Calculated properties

Compound & Space group & Functional & Incompressibility [GPa] \\
\hline
MgCd2ZnO4 & P3m1 & MACE-MPA-0 (machine-learned potential) & 97 \\
MgMn$_6$Sn$_3$Ge$_3$ & P$\bar{6}$m2 & PET-OMat-S (machine-learned potential) & 94 \\